K2TeSe3 [Cc], on the lattice of K2TeS3
functional: HISS
calculated minimum vertical band gap: 2.835 eV

Ga2InAsSb2 [Imm2], +4.5% uniaxial strain along [001]
functional: vdW-DF-C09
energy difference ΔE with respect to the unstrained lattice: 9.694 meV/atom
stress along the uniaxial loading direction (positive for tension): 2.476 GPa

4H-copper [P63/mmc]
functional: r2SCAN meta-GGA
electrical resistivity at 300 K: 2.0 μΩ cm
expt.: Cu (fcc, Fm-3m): resistivity 1.7 μΩ cm (293 K)

AuN2Te [P-1]
functional: HSE06+D3(BJ)
electron band mass: 0.70 m0